BaGaSb [P3m1] / MS2 (remark: doubtful: the gap is so narrow that the bands may be crossed or inverted) / theoretical smallest direct gap: 0.695 eV